First-principles data

formula & space group & case & functional & remark & result \\
\hline
tetragonal NiAu$_{4}$ & I4/mmm & - & vdW-DF-cx & - & heat of formation 0.0 eV atom⁻¹ \\
monoclinic Hf$_{2}$Mn & C2/m & - & PET-OMat-S (machine-learned potential) & without LO-TO splitting & top zone-centre optical mode 273 1/cm \\
monoclinic C$_{2}$H$_{12}$Ga$_{2}$N$_{2}$ & P2$_{1}$/c & at a pressure of 8 GPa & vdW-DF-C09 & - & hole effective mass m$_{h}$* harmonically averaged over directions 1.422 m0 \\
trigonal Mo$_{3}$S$_{2}$Te$_{4}$ & P3m1 & at a pressure of 4.5 GPa & MS-B86bl & - & computed band gap 0.0 eV \\
rhombohedral Co$_{3}$Ni & R$\bar{3}$m & (0001) in-plane biaxial strain of +1.5% & MACE-MPA-0 (machine-learned potential) & - & volume 11 Å³/atom \\
cubic Ba$_{2}$SrScO$_{6}$ & Fm$\bar{3}$m & - & DFT (PBEsol) & - & mean density of states in a window of roughly ±0.2 eV centred on E$_{F}$ 1.527 states/eV per atom \\
Au2Co2TeO6 & C2/m & +1.5% biaxial strain in the (010) plane & hybrid DFT (HSE06) & - & magnetic moment 0.5 Bohr magnetons per atom \\
monoclinic AuCl$_{3}$ & P2$_{1}$/c & (001) biaxial strain, ε$_{∥}$ = +1%, ε$_{⊥}$ = 0 & HSE06+D3 & - & computed band gap 2.6 eV \\
monoclinic Sn$_{3}$Bi$_{2}$Se$_{3}$Te$_{3}$ & C2/m & (010) in-plane biaxial strain of +3% & MACE-MPA-0 (machine-learned potential) & - & strain energy 14.22 meV/atom; mean in-plane stress σ$_{∥}$ (positive = tensile) 2.220 GPa \\
monoclinic In$_{3}$Al$_{3}$As$_{4}$P$_{2}$ & Cm & at a pressure of 2 GPa & hybrid DFT (HSE06) & - & computed E$_{g}$ (direct) 1.810 eV \\
monoclinic Cu$_{2}$InSeS$_{2}$ & Cc & - & PET-OMAD-S (machine-learned potential) & without LO-TO splitting & top zone-centre optical mode 316 1/cm \\
cubic VPt$_{7}$ & Fm$\bar{3}$m & - & DFT (r2SCAN) & doubtful & magnetic moment 0.2 Bohr magnetons per atom \\
monoclinic La$_{6}$BiSbO$_{6}$ & Cm & - & hybrid DFT (HSE06) & - & computed band gap 1.2 eV \\
Pd3Au2Sn3 & R-3m & - & hybrid DFT (HSE06) & - & volume 19 Å³/atom \\
tetragonal Zr$_{4}$FeIr$_{3}$ & I4/mmm & - & DFT (r2SCAN) & - & mean density of states in a window of roughly ±0.2 eV centred on E$_{F}$ 0.600 states/eV per atom; spin polarization near the Fermi level 23.58 %; isotropic shear modulus μ (Hill approximation) 49.05 GPa; Hill-averaged Young's modulus 134.9 GPa; elastic stiffness constant C$_{11}$ 257.0 GPa; elastic stiffness constant C$_{12}$ 142.2 GPa \\
tetragonal MgLaAgSn$_{2}$ & I$\bar{4}$m2 & - & DFT (PBEsol) & - & mean density of states in a window of roughly ±0.2 eV centred on E$_{F}$ 0.588 states/eV per atom \\